Simulation summary

| compound | symmetry | system | method | remark | largest atomic spin magnetic moment [μB] |
|---|---|---|---|---|---|
| cubic MnTe2 (manganese ditelluride) | Pa-3 | (001) surface, t_film = 12.6 Å | HSE06 | doubtful: the run may have ended in a false, metastable or unconverged electronic or spin state | 4.225 |
| LiNbO3-type magnesium metatitanate | R3c | W dopant on a Ti site (W_Ti), site fraction 1/8 | r2SCAN | doubtful: two programs disagree under PBEsol | 1.217 |